Simulation summary

RbFe2PdCl8 in C2/m; DFT-HSE06; sizes of the largest moments within atomic spheres (Fe): 3.90 μB; sizes of the largest moments within atomic spheres (Pd): 0.58 μB; sizes of the largest moments within atomic spheres (Cl): 0.15 μB
Fr2CdTe2 in Ibam; r2SCAN+rVV10; mean Bader charge (Fr): 0.76 e; mean Bader charge (Cd): 0.53 e; mean Bader charge (Te): -1.03 e